Relaxed structures from a DFT study of an O vacancy near the interface of amorphous HfO2 on amorphous SiO2

They can include metastable forms and reference structures, such as a clean host or a free molecule. Learned potentials proposed many of the starting structures, and made any amorphous part.

A reaction's end (HHf40O149Si35, charge +1), relaxed in HSE06:
225
Lattice="11 0 0 0 11 0 0 0 24.3671" pbc="T T T"
O 7.035 3.654 0.082
Hf 8 7.356 0.144
Si 8.033 2.376 0.191
Hf 3.252 10.75 0.292
O 0.834 8.639 0.49
O 1.139 3.309 0.558
Hf 4.323 7.588 0.914
O 7.108 1.233 0.958
O 9.322 2.831 1.102
Hf 10.553 4.679 1.126
O 6.227 8.038 1.22
Hf 10.796 10.24 1.194
O 1.514 0.29 1.335
O 9.056 8.742 1.372
O 8.671 5.868 1.53
Hf 7.324 10.103 1.496
O 3.964 0.87 1.907
O 3.39 9.279 1.908
O 9.172 0.174 2.014
Hf 2.255 2.18 2.067
O 0.611 5.948 2.261
O 4.331 3.342 2.378
O 3.448 6.695 2.495
Hf 5.721 1.923 2.694
O 0.224 9.119 2.942
O 5.857 10.774 2.933
O 7.431 3.001 3.025
O 0.317 1.872 3.086
Hf 9.281 1.925 3.125
O 2.005 3.887 3.204
O 9.83 4.173 3.246
Hf 1.682 7.683 3.232
Hf 7.851 4.996 3.284
O 7.577 9.111 3.277
Hf 9.377 8.273 3.4
Hf 3.84 4.921 3.54
Hf 3.728 10.502 3.525
O 5.92 5.491 3.775
O 2.547 1.068 3.948
Hf 0.436 5.031 4.228
O 8.177 0.571 4.348
O 8.384 6.671 4.356
O 10.965 7.115 4.396
O 2.76 8.824 4.489
O 5.272 1.741 4.604
O 2.254 6.052 4.676
Hf 6.704 10.04 4.84
Hf 1.065 1.843 5.073
O 9.957 2.242 5.222
O 4.722 10.198 5.223
O 9.279 9.074 5.296
O 4.043 4.109 5.419
O 7.686 4.439 5.469
O 6.107 8.123 5.453
H 4.545 6.49 5.642
O 1.287 3.805 5.654
O 0.273 0.097 5.769
Hf 6.504 6.178 5.77
O 10.244 5.27 5.982
Hf 9.164 0.326 6.096
Hf 9.834 7.253 6.181
Hf 4.107 8.437 6.152
Hf 4.432 2.241 6.347
Hf 9.134 3.605 6.59
Hf 2.628 5.11 6.596
O 2.438 1.653 6.654
O 7.272 10.648 6.682
O 8.069 6.774 7.051
O 0.455 7.977 7.125
O 8.347 1.837 7.163
O 3.139 6.97 7.345
O 2.741 9.711 7.378
Hf 0.76 10.002 7.358
O 4.866 0.59 7.537
O 5.897 2.901 7.589
O 9.743 10.313 7.804
O 3.387 3.673 7.94
O 5.064 8.747 7.9
O 0.013 3.07 7.969
O 1.234 5.469 8.045
O 5.836 5.791 7.977
Hf 6.744 0.993 8.226
Hf 1.813 2.225 8.546
O 8.802 4.245 8.493
O 0.826 0.478 8.738
Hf 1.702 7.372 8.781
Hf 7.807 6.045 8.934
Hf 4.029 10.337 8.959
Hf 5.085 4.005 9.223
Hf 10.799 4.612 9.27
O 9.792 6.479 9.269
Hf 4.919 7.361 9.341
O 3.312 1.251 9.518
O 0.458 8.915 9.511
O 3.203 8.452 9.642
O 6.095 10.45 9.581
O 8.41 1.169 9.656
O 6.941 7.604 9.788
Hf 10.02 10.875 9.765
O 3.801 5.775 9.886
O 5.947 2.22 10.036
O 6.835 4.66 10.153
O 1.359 3.517 10.284
O 1.084 6.266 10.491
Hf 7.934 2.946 10.589
O 9.069 9.28 10.638
O 9.819 3.694 10.906
Hf 10.43 7.698 10.877
O 3.97 3.631 10.992
Hf 7.055 9.351 10.997
O 10.801 0.905 11.198
O 5.128 8.324 11.278
O 3.894 10.563 11.253
Hf 4.165 1.658 11.403
Hf 2.593 5.061 11.459
Hf 0.253 2.62 11.936
O 9.002 6.655 11.876
O 7.355 10.902 12.136
Si 4.19 9.293 12.207
O 2.354 1.885 12.351
O 7.814 2.453 12.441
O 0.363 7.941 12.559
O 5.418 1.539 12.89
Si 6.986 1.183 13.038
O 1.054 4.358 12.967
O 3.51 5.905 12.984
O 7.281 8.205 12.959
O 2.946 8.695 13.035
Si 8.419 7.054 13.303
O 5.244 9.73 13.39
O 0.331 1.935 13.812
Si 1.849 1.43 13.862
O 1.968 10.858 13.989
O 7.734 5.849 14.118
Si 0.071 7.638 14.11
Si 6.191 8.662 14.138
O 9.679 4.173 14.26
O 9.467 7.803 14.288
Si 0.269 4.591 14.426
Si 4.345 6.04 14.358
O 5.387 7.303 14.391
Si 2.316 9.362 14.39
O 7.426 0.905 14.561
O 5.079 4.609 14.582
O 0.454 6.173 14.62
O 2.816 2.151 14.907
O 0.979 8.666 14.943
Si 8.417 4.766 15.12
O 7.078 9.374 15.281
O 3.399 9.338 15.582
O 7.237 3.809 15.712
O 3.501 6.302 15.731
Si 7.674 10.85 15.734
O 0.739 3.929 15.817
Si 5.623 3.911 15.949
O 9.222 10.941 16.223
O 4.964 2.462 16.268
Si 3.417 2.011 16.399
O 9.113 5.482 16.384
O 0.321 1.478 16.824
O 3.119 0.534 16.949
O 6.837 0.26 17.04
Si 0.919 2.981 17.11
Si 3.369 9.96 17.073
O 5.099 4.833 17.192
Si 4.236 6.215 17.182
Si 10.03 0.687 17.422
O 2.519 2.95 17.366
O 5.354 7.355 17.433
O 4.776 9.833 17.772
Si 8.944 5.73 17.961
O 2.37 9.094 17.997
O 9.18 1.821 18.235
Si 6.189 10.377 18.202
O 3.132 6.5 18.329
O 7.64 6.562 18.251
O 0.185 3.49 18.467
O 10.217 6.555 18.482
Si 6.457 7.534 18.601
O 7.036 9.046 18.566
O 10.408 10.59 18.552
O 8.736 4.343 18.745
Si 2.611 7.874 19.046
Si 9.714 3.118 19.057
O 6.027 0.295 19.495
O 1.233 7.549 19.748
Si 10.681 7.231 19.861
O 5.899 7.132 20.07
Si 9.943 10.219 20.058
O 3.634 8.364 20.22
O 9.91 8.617 20.193
O 8.483 10.797 20.423
Si 7.068 0.518 20.684
O 9.696 2.895 20.677
O 7.237 2.102 20.833
O 10.417 6.19 21.083
Si 4.727 7.553 21.099
O 0.001 10.898 21.091
Si 8.392 2.869 21.642
O 3.958 6.272 21.724
O 7.822 4.326 22.03
O 6.382 10.954 22.018
O 5.413 8.492 22.253
Si 0.466 0.318 22.565
O 1.02 1.855 22.594
Si 10.617 6.618 22.63
O 1.01 7.515 22.55
O 5.202 4.202 22.682
O 2.599 4.107 22.802
Si 3.886 5.131 22.885
O 1.76 10.274 22.95
Si 6.101 9.75 23.013
O 8.601 2.071 23.061
O 9.39 7.493 23.148
Si 6.687 4.601 23.159
Si 1.936 2.821 23.538
Si 1.629 8.647 23.477
O 6.768 6.129 23.589
O 10.725 5.383 23.684
O 10.433 10.963 23.724
O 7.457 9.367 23.833
O 3.2 8.589 23.853
O 3.026 1.829 24.23
O 5.183 10.323 24.233
O 3.943 5.906 24.298

A reaction's end (HHf40O149Si35, charge +1), relaxed in HSE06:
225
Lattice="11 0 0 0 11 0 0 0 24.3671" pbc="T T T"
O 7.031 3.678 0.08
Si 8.035 2.406 0.188
Hf 7.987 7.372 0.165
Hf 3.246 10.801 0.282
O 0.822 8.665 0.503
O 1.133 3.342 0.561
Hf 4.313 7.625 0.9
O 7.109 1.264 0.958
O 9.327 2.855 1.098
Hf 10.553 4.71 1.13
Hf 10.8 10.279 1.208
O 6.222 8.062 1.273
O 1.509 0.326 1.351
O 9.01 8.758 1.422
O 8.652 5.857 1.511
Hf 7.325 10.127 1.504
O 3.947 0.922 1.899
O 3.384 9.319 1.876
O 9.178 0.208 2.037
Hf 2.267 2.245 2.083
O 0.596 5.984 2.262
O 4.373 3.372 2.451
O 3.452 6.753 2.49
Hf 5.741 1.95 2.675
O 5.824 10.804 2.833
O 0.208 9.154 2.947
O 7.435 3.044 3.018
O 0.347 1.92 3.102
Hf 9.309 1.986 3.123
O 2.023 3.957 3.18
Hf 1.637 7.69 3.206
O 9.835 4.199 3.255
Hf 7.872 5.042 3.29
O 7.556 9.225 3.377
Hf 9.369 8.347 3.459
Hf 3.675 10.514 3.501
Hf 3.869 5.008 3.588
O 5.945 5.541 3.805
O 2.591 1.139 3.969
Hf 0.462 5.047 4.258
O 8.443 6.7 4.334
H 6.141 7.849 4.266
O 8.183 0.676 4.353
O 10.969 7.138 4.417
O 2.685 8.855 4.462
O 5.452 1.553 4.645
O 2.247 6.082 4.673
Hf 6.632 10.355 4.793
Hf 1.094 1.882 5.099
O 9.985 2.257 5.229
O 6.084 8.037 5.218
O 4.672 10.121 5.167
O 9.36 9.111 5.346
O 4.056 3.958 5.359
O 7.645 4.407 5.505
O 1.34 3.827 5.655
O 0.298 0.119 5.779
Hf 6.408 6.016 5.894
O 10.225 5.261 5.993
Hf 9.203 0.315 6.098
Hf 4.019 8.344 6.101
Hf 9.801 7.239 6.194
Hf 4.468 2.184 6.332
Hf 9.142 3.584 6.599
Hf 2.787 5.135 6.575
O 2.471 1.629 6.661
O 7.286 10.641 6.657
O 8.004 6.774 7.059
O 0.424 7.966 7.147
O 8.374 1.811 7.177
O 3.121 6.991 7.4
O 2.725 9.673 7.371
Hf 0.759 9.992 7.351
O 4.899 0.529 7.505
O 5.921 2.848 7.587
O 5.09 8.667 7.78
O 9.747 10.326 7.814
O 0.041 3.047 7.949
O 3.442 3.652 7.936
O 1.279 5.455 8.029
O 5.847 5.695 8.008
Hf 6.768 0.969 8.242
Hf 1.845 2.212 8.534
O 8.832 4.231 8.492
O 0.849 0.464 8.74
Hf 1.674 7.356 8.777
Hf 4.038 10.307 8.914
Hf 7.832 6.017 8.96
Hf 5.108 3.96 9.244
Hf 10.847 4.6 9.238
O 9.816 6.47 9.246
Hf 4.911 7.34 9.3
O 3.347 1.215 9.493
O 0.446 8.921 9.537
O 6.095 10.387 9.548
O 3.22 8.439 9.617
O 8.424 1.127 9.664
O 6.929 7.574 9.769
Hf 10.051 10.833 9.782
O 3.842 5.743 9.902
O 5.972 2.174 10.037
O 6.873 4.616 10.167
O 1.387 3.497 10.272
O 1.095 6.242 10.494
Hf 7.975 2.911 10.595
O 9.064 9.245 10.645
O 9.849 3.677 10.89
Hf 10.431 7.673 10.883
O 3.983 3.59 10.996
Hf 7.049 9.315 10.99
O 10.798 0.886 11.212
O 3.906 10.533 11.242
O 5.127 8.287 11.268
Hf 4.179 1.615 11.399
Hf 2.618 5.041 11.454
Hf 0.278 2.606 11.925
O 8.994 6.626 11.863
O 7.339 10.877 12.117
Si 4.194 9.26 12.195
O 2.366 1.854 12.343
O 7.834 2.422 12.444
O 0.366 7.919 12.559
O 5.426 1.52 12.891
Si 6.992 1.156 13.03
O 1.064 4.342 12.964
O 3.521 5.882 12.987
O 7.282 8.179 12.955
O 2.945 8.675 13.027
Si 8.418 7.026 13.296
O 5.245 9.699 13.381
O 0.345 1.927 13.806
Si 1.86 1.414 13.859
O 1.975 10.842 13.995
O 7.735 5.822 14.112
Si 0.075 7.617 14.11
Si 6.194 8.638 14.136
O 9.686 4.158 14.268
O 9.469 7.775 14.278
Si 0.278 4.572 14.422
Si 4.351 6.018 14.363
O 5.393 7.28 14.399
Si 2.321 9.343 14.385
O 7.438 0.873 14.55
O 5.086 4.588 14.591
O 0.462 6.154 14.618
O 2.828 2.142 14.899
O 0.981 8.65 14.939
Si 8.423 4.752 15.124
O 7.082 9.351 15.279
O 3.406 9.316 15.577
O 7.245 3.797 15.725
O 3.502 6.282 15.732
Si 7.676 10.827 15.732
O 0.75 3.918 15.816
Si 5.629 3.897 15.96
O 9.22 10.925 16.233
O 4.967 2.449 16.279
Si 3.419 1.997 16.395
O 9.114 5.487 16.38
O 0.316 1.472 16.819
O 3.111 0.518 16.932
O 6.828 0.247 17.028
Si 0.921 2.971 17.11
Si 3.366 9.945 17.065
O 5.104 4.825 17.199
Si 4.233 6.203 17.186
Si 10.028 0.684 17.423
O 2.521 2.932 17.367
O 5.343 7.352 17.437
O 4.766 9.831 17.78
Si 8.94 5.735 17.957
O 2.362 9.078 17.984
O 9.177 1.821 18.234
O 7.63 6.56 18.245
Si 6.182 10.376 18.2
O 3.127 6.487 18.331
O 0.186 3.484 18.465
O 10.205 6.566 18.489
Si 6.45 7.534 18.601
O 7.028 9.046 18.567
O 10.418 10.597 18.558
O 8.734 4.345 18.735
Si 2.606 7.866 19.041
Si 9.712 3.12 19.052
O 6.026 0.305 19.487
O 1.229 7.543 19.749
Si 10.674 7.241 19.866
O 5.896 7.135 20.072
Si 9.942 10.234 20.062
O 3.631 8.37 20.207
O 9.913 8.632 20.201
O 8.481 10.813 20.412
Si 7.067 0.533 20.675
O 9.685 2.912 20.674
O 7.229 2.118 20.829
O 10.4 6.212 21.095
Si 4.721 7.565 21.094
O 10.987 10.922 21.101
Si 8.379 2.894 21.637
O 3.948 6.29 21.722
O 7.803 4.349 22.026
O 6.391 10.965 22.012
O 5.407 8.507 22.248
Si 0.443 0.348 22.576
O 0.995 1.886 22.603
Si 10.604 6.647 22.639
O 0.985 7.559 22.552
O 5.187 4.225 22.693
O 2.58 4.138 22.797
Si 3.871 5.156 22.888
Si 6.093 9.767 23.007
O 1.74 10.311 22.965
O 8.596 2.1 23.057
Si 6.674 4.627 23.163
O 9.376 7.515 23.172
Si 1.919 2.854 23.538
Si 1.613 8.68 23.485
O 6.749 6.156 23.599
O 10.727 5.412 23.688
O 10.412 10.989 23.736
O 3.185 8.615 23.838
O 7.436 9.377 23.847
O 3.02 1.869 24.218
O 5.164 10.346 24.212
O 3.926 5.934 24.299
